DFT results

Formula, Symmetry, Case, Functional, Remark, Result
monoclinic InGaZnO4 (indium gallium zinc oxide), P2/m, "W on the In site (W(In)), Ga and Zn ordered in rows, charge +1, spin 1, on the In site with 6 O at a mean 2.19 Å, about C2h symmetry", PBEsol on HSE06 geometries, sensitive to the k-mesh, combined contribution of all gallium atoms to the net spin magnetisation 0.02 electrons; combined contribution of all indium atoms to the net spin magnetisation 0.12 electrons; combined contribution of all oxygen atoms to the net spin magnetisation 0.50 electrons; combined contribution of all tungsten atoms to the net spin magnetisation 1.33 electrons; combined contribution of all zinc atoms to the net spin magnetisation 0.02 electrons
GaN (gallium nitride), -, "Mg–P defect pair (Mg(Ga)–P(N)), defect charge 0, electron spin 1/2, point symmetry close to C_3v", HSE06, -, combined contribution of all gallium atoms to the net spin magnetisation 0.04 electrons; combined contribution of all magnesium atoms to the net spin magnetisation 0.06 electrons; combined contribution of all nitrogen atoms to the net spin magnetisation 0.36 electrons; combined contribution of all phosphorus atoms to the net spin magnetisation 0.55 electrons
GaP (gallium phosphide), -, "O–Si defect pair (O(P)–Si(Ga)), charge state -1, total spin 1/2, approximate point group C1", r2SCAN on HSE06 geometries, this charge is never the stable one, combined contribution of all gallium atoms to the net spin magnetisation 0.58 electrons; combined contribution of all oxygen atoms to the net spin magnetisation 0.03 electrons; combined contribution of all phosphorus atoms to the net spin magnetisation 0.39 electrons; combined contribution of all silicon atoms to the net spin magnetisation 0.01 electrons
beta-Ga2O3, C2/m, "Li on Ga's site next to Zr on Ga's site, charge 0, spin 1/2, on the Ga site with 4 O at a mean 1.84 Å and the Ga site with 6 O at a mean 2.00 Å, about C1 symmetry", PBEsol on HSE06 geometries, -, combined contribution of all gallium atoms to the net spin magnetisation -0.02 electrons; combined contribution of all lithium atoms to the net spin magnetisation 0.00 electrons; combined contribution of all oxygen atoms to the net spin magnetisation 1.02 electrons; combined contribution of all zirconium atoms to the net spin magnetisation 0.00 electrons